Simulation summary

| compound | space group | case | theory | remark | smallest-magnitude principal value of the ²⁹Si hyperfine tensor [MHz] | ²⁹Si A-tensor principal component of second-largest magnitude [MHz] | silicon-29 hyperfine interaction along the principal axis of strongest coupling [MHz] |
|---|---|---|---|---|---|---|---|
| Si2N2O | Cmc21 | Ni on Si's site, charge +1, spin 5/2, about C1 symmetry, nucleus: Si with 1 O at 1.61 Å and 3 N at 1.71 to 1.76 Å, 3.12 Å from the atom with the most spin | DFT-HSE06 | the isotropic part lacks core polarization | 3.64 | 4.41 | 4.86 |
| Si | - | Al–Au complex (AlSi–AuSi), charge 0, spin 1, about C3v symmetry, nucleus: Si with 3 Si at 2.34 to 2.37 Å and 1 Al at 2.43 Å, 4.05 Å from the atom with the most spin, mean of 3 alike | DFT-HSE06 | the ground state is unsure; the isotropic part lacks core polarization | -5.68 | -5.83 | -13.0 |
| 4H-SiC | - | vanadium substituting for Si adjacent to H in an interstitial position, 4H polytype, charge -1, spin 1/2, on the hexagonal site of Si, about Cs symmetry, nucleus: Si with 4 C at 1.87 to 1.92 Å and 1 H at 1.92 Å, 2.98 Å from the atom with the most spin, mean of 2 alike | DFT-HSE06 | a mean over unlike nuclei or directions; the isotropic part lacks core polarization | -24.2 | -24.5 | -28.7 |
| β-Si3N4 | - | Hf–Hf complex (HfSi–HfSi), charge -1, spin 1/2, about C1 symmetry, nucleus: Si with 4 N at 1.68 to 1.74 Å, 3.24 Å from the atom with the most spin | DFT-HSE06 | the isotropic part lacks core polarization | -5.82 | -5.87 | -7.49 |
| zircon-type HfSiO4 | - | B–Si complex (BSi–SiHf), charge -2, spin 1/2, about Cs symmetry, nucleus: Si with 3 O at 1.75 to 1.80 Å, part of the defect and with the most spin | DFT-HSE06 | the isotropic part lacks core polarization | -2472 | -2475 | -2623 |
| zinc-blende SiGe | F-43m | Ta on Si's site, an ordered alloy, charge 0, spin 1/2, about D2d symmetry, nucleus: Si with 4 Ge at 2.40 Å, 3.95 Å from the atom with the most spin, mean of 4 alike | DFT-HSE06 | the isotropic part lacks core polarization | -0.78 | -1.52 | -1.54 |
| Ga1 P1 | - | Si–Te complex (SiGa–TeP), charge +1, spin 1/2, about C3v symmetry, nucleus: Si with 3 P at 2.24 Å and 1 Te at 2.87 Å, part of the defect and with the most spin | DFT-HSE06 | this charge is never the stable one; the isotropic part lacks core polarization | -181 | -181 | -321 |
| low quartz (SiO2) | - | Hf–Mg complex (HfSi–MgSi), charge -1, spin 1/2, about C1 symmetry, nucleus: Si with 4 O at 1.58 to 1.64 Å, 3.32 Å from the atom with the most spin | DFT-HSE06 | HSE06, which gave the structure, may spread the hole too far; the isotropic part lacks core polarization | 7.25 | 9.11 | 10.1 |